1. Ge(001)-2x1:Cl, reaction SiH4(g) + Cl* → SiH3* + HCl(g) (exchange with a surface group; the two bonds swap partners) at a surface Sn atom next to Ge, 2.56 nm² cell: rev-vdW-DF2//r2SCAN+rVV10 (remark: not checked against measurements) activation barrier relative to the adsorbed state 1.48 eV, ΔE_TS with reactants at infinite separation as reference 1.33 eV, energy barrier of the reverse surface reaction, from adsorbed products 1.21 eV, E_a,overall incl. desorption (largest energy increase from any state to a later one) 1.48 eV
2. clean α-Al2O3(0001), reaction AlCl3(THF)* + THF(g) → AlCl3(THF)2* at a top Al atom (originally bonded to 3 O), 1.37 nm² cell: ωB97M-V//r2SCAN+rVV10 (remark: not checked against measurements; a state may be metastable; crowded by its periodic images) reaction energy of ligand uptake -1.04 eV
3. decomposition of HCOOH* into CHOH* and O* over Ir(111) with MeCp preadsorbed at 1.9 × 10¹⁴ cm⁻², 1.61 nm² cell: rev-vdW-DF2 (remark: not checked against measurements) reaction energy for separately adsorbed reactants and products 0.15 eV
4. non-crystalline In-Ga oxide of metal composition In:Ga = 2:1, In atom (bonded to 6 O; 2.73 Å from the defect) at interstitial H (charge +1; as a hydroxyl; nearest metals In at 2.6 Å, Ga at 2.6 Å, In at 2.7 Å, In at 2.8 Å and In at 3.5 Å): HSE06 on r2SCAN geometries (remark: such values missed their lab check, which had only other elements; a learned potential made the glass) ¹¹⁵In quadrupolar coupling constant C_Q 296 MHz
5. β-Si3N4(0001) with 6.0 NH2/nm² and 6.0 NH/nm², band of the antisymmetric Si-N stretch of N bonded to Hf and two Si (one mode per cell) at the reacting site before the step N-H* + N-Hf(NH2)3* → (N)2Hf(NH2)2* + NH3 (earlier: HfCl4 binds at N-H and loses Cl as HCl, then NH3 replaces the grafted group's Cl with NH2, releasing HCl (three times)), 1.5 nm² cell: GGA-PBEsol (remark: such values missed their lab check in r2SCAN+rVV10) harmonic frequency 1028 1/cm
6. anatase TiO2 supercell of 12 formula units with 2 Mg and 4 Sb substituting for Ti, lowest arrangement found, stress-free, space group P-1, the ideal anatase cell's axes a ≤ b, single domain at 0 K and fixed strain: r2SCAN+rVV10 with PBEsol's Born charges and ε∞ (remark: this method missed its lab check) minimum eigenvalue of the total (electronic + ionic) dielectric tensor 13.4, intermediate principal static dielectric constant 19.8, static dielectric constant ε_s (largest principal component) 31.2
7. In-Ga-Zn oxide (amorphous, 1:4:1 metal atomic ratio), O atom (bonded to 1 In and 2 Ga; 2.96 Å from the defect) at an O vacancy holding two H (charge +2; as one H on metal and a hydroxyl; the missing O was bonded to 1 In, 1 Ga and 1 Zn; nearest metals Ga at 2.0 Å, In at 2.2 Å, Zn at 2.2 Å, Ga at 3.2 Å and Ga at 3.8 Å): r²SCAN (remark: not checked against measurements; a learned potential made the glass; without the cell's charged background, about 0.2 eV higher per unit of positive charge; with the core hole its sign may differ) O 1s XPS binding energy shift (initial-state approximation) referenced to the mean of all O sites in the defect-free film 0.07 eV, initial-state ΔBE(O 1s) vs. the same atom without the defect 0.24 eV
8. 2H-MoTe2 (P63/mmc) with a substitutional Nb_Mo density of 2.6×10²⁰ cm⁻³ (2% of the Mo sublattice), bulk layered crystal, periodic array of neutral dopants, at the undoped r2SCAN+rVV10 lattice, no spin-orbit coupling: r2SCAN on r2SCAN+rVV10 geometries (remark: not checked against measurements) free-hole density normalized to the dopant density (p/N_dop) 1
9. amorphous-phase Zr2Al2O7, one triplet O2 molecule, at one cell's lowest site, centred 2.56 Å from the nearest atom of the undisturbed glass, closest contact O to Al 2.24 Å, at rest: r2SCAN+rVV10 (remark: a learned potential made the glass; the search can miss sites where the gas takes an electron or reacts) Bader charge q_mol of the molecule -0.23 e, on-molecule spin as a fraction of the free-molecule spin (S/S_free) 0.89, internuclear distance of the molecule's bond 1.233 Å, maximum atomic displacement of the glass 0.13 Å, glass strain energy 0.19 eV
10. In-Ga-Zn oxide (amorphous, 1:2:1 metal atomic ratio), Zn atom (bonded to 4 O; 3.83 Å from the defect) at interstitial H (charge -1; as H on metal; nearest metals Ga at 1.7 Å, In at 2.1 Å, Zn at 3.5 Å, Ga at 3.6 Å and Ga at 3.8 Å): r²SCAN (remark: not checked against measurements; a learned potential made the glass; usually not the lowest form at this charge; includes a lasting rearrangement of the glass; without the cell's charged background, about 0.2 eV higher per unit of positive charge; with the core hole its sign may differ) Zn 1s XPS binding energy shift (initial-state approximation) referenced to the mean of all Zn sites in the defect-free film 0.21 eV, initial-state ΔBE(Zn 1s) vs. the same atom without the defect -0.39 eV
11. NbN (P-6m2), dissolved Os, rich limits set by the pure elements or spontaneous vacancies, ignoring other compounds: optB86b-vdW on r2SCAN geometries (remark: not checked against measurements) equilibrium activation energy for diffusion by the interstitial mechanism, relative to its most stable site (Nb-rich limit) 8.51 eV, equilibrium activation energy for diffusion by the interstitial mechanism, relative to its most stable site (N-rich limit) 11.18 eV
12. diamond cubic Si (Fd-3m), Pt on Si's site next to Sn on Si's site, in its lowest form at each charge: HSE hydrostatic strain-induced shift in formation energy for charge state q = +1 at ΔV/V = -1.5%, with E_F at the valence band maximum 96 meV, hydrostatic strain-induced shift in formation energy for charge state q = +1 at ΔV/V = +1.5%, with E_F at the valence band maximum -94 meV, formation energy shift for q = +1 at E_F = E_V under -2% in-plane biaxial strain on (001), energetically preferred orientation 124 meV, formation energy shift for q = +1 at E_F = E_V under +2% in-plane biaxial strain on (001), energetically preferred orientation -88 meV, formation energy at -1% strain under [110] uniaxial stress relative to the unstrained crystal, charge state +1, energetically most favourable orientation, Fermi level at the valence band maximum 76 meV, formation energy at +1% strain under [110] uniaxial stress relative to the unstrained crystal, charge state +1, energetically most favourable orientation, Fermi level at the valence band maximum -69 meV
13. cyclo[CH(SiI2)CHCHCHCH]* → cyclo[CH(SiI)CHCHCHCH]* + I* on Co/Si-terminated CoSi2(110): harmonic transition-state theory on rev-vdW-DF2 (remark: this method missed its lab check on barriers; no saddle, as the path falls straight to the products) log₁₀(k_−1/s⁻¹), reverse step, per site with θ = 1 for each reacting adsorbate, T = 300 °C 11.5
14. H3PO4-mediated hydrolytic cleavage of the Si–Si bond of the silicon model cluster SiH(OH)2-SiH3 in water, 3 further explicit waters, etchant at 1 mol/L, direct path with no adduct: PBE0-D3(BJ)/SMD//B3LYP-D4 (remark: this method missed its lab check; the change with temperature is unreliable) log10(k_Eyring/s⁻¹) per bond at 80 °C with 1 mol/L etchant -3.1, log10(k_Eyring/s⁻¹) per bond at 160 °C with 1 mol/L etchant -2.0
15. non-crystalline In-Zn oxide of metal composition In:Zn = 5:1, O atom (of those within 4 Å) whose 1s level changes most at an O vacancy holding one H (charge +1): HSE06 ΔSCF on r2SCAN geometries (remark: not checked against measurements; a learned potential made the glass; some sites include a lasting rearrangement of the glass) 1σ spread of the O 1s core-level binding-energy shift over 21 sites 0.31 eV
16. AlN (P63mc), S on N's site at the threading mixed (a+c) dislocation, Burgers vector 1/3⟨11-23⟩, line along [0001], glide plane (1-100), lowest core structure found, one defect per 10.0 Å of line: dielectric-dependent r2SCAN hybrid on r2SCAN geometries (remark: the same calculation in r2SCAN missed its lab check in Si; the core shifts or is rebuilt, so it depends on the defects' spacing; may not be converged with the cell's size) binding energy to the dislocation (positive = attractive) for a mid-gap Fermi level, charge state 0 at the core and +1 in the bulk 2.71 eV